Calculations on the (101) surface of tetragonal ZrOS in P4/nmm (ending in S over O) with DFT-r2SCAN yield a calculated electronic band gap of the surface of 1.04 eV. Calculations on Mn₃V(PO₄)₆ in No. 146 with DFT-r2SCAN yield a distance between the nearest phosphorus and oxygen atoms of 1.52 angstrom, a distance between the nearest vanadium and oxygen atoms of 1.83 angstrom and a distance between the nearest manganese and oxygen atoms of 1.86 angstrom. Calculations on the Zr₅AlSb₃(101̄1) surface in No. 193 (Zr-terminated, with Al beneath and, on the other side, Sb-terminated, with Zr beneath) with DFT-r2SCAN yield an averaged surface energy E_surf of 1.52 J/m² and an isotropic part of the mean tensile surface stress of 1.3 N/m. With r2SCAN+rVV10 with HSE06 band edges, we obtain for substitutional strontium on the silver site (Sr_Ag) in CsAgO in No. 139 an unpaired electron count at charge +1 of 0.00 and an unpaired electron count at charge 0 of 1. Calculations on the neutral palladium vacancy (V_Pd) in delafossite CoPdO₂ (palladium-rich environment) with r2SCAN+U yield a defect formation enthalpy ΔHf of 1.68 eV. With PBE0, we obtain for hydrogen at an interstitial site next to the nitrogen vacancy (Hᵢ–V_N) in sinoite (Si₂N₂O) (remark: v_N–H_i(+4) may not be converged; v_N–H_i can rearrange into a lower defect; at or just beyond a band edge in HSE06) a transition level (4+/2+) above Ev of 0.03 eV and a transition level (4+/2+) below Ec of 7.33 eV. Calculations on the oxygen vacancy (Vac_O) in beta-Zn₂V₂O₇ (2c site (0, 0, 0.5)) with r2SCAN with HSE06 band edges (remark: further charges may be stable; The perfect crystal gains by a distortion that a defect or a carrier set off in another calculation, so it is probably unstable at 0 K, and these numbers are for the undistorted form) yield a zero-phonon energy for hole capture at a centre of charge +1 of 3.36 eV, a lattice relaxation energy for hole capture by the +1 charge state of 1.27 eV, an average vibrational quantum for hole capture by a center of charge +1 of 60 meV, a lower bound on the Huang–Rhys factor S for hole capture in charge state +1 of 21.2, a ΔEb (classical, nonradiative hole capture, q = +1) of 0.87 eV and a peak photon energy emitted if hole capture by the +1 charge state is radiative of 2.10 eV. Calculations on the Ag₂Mn₃V₃O₁₂(110) surface in No. 15 (terminated by O (out of MnO₃), with O and V beneath) with DFT-r2SCAN yield a work function φ of 5.79 eV.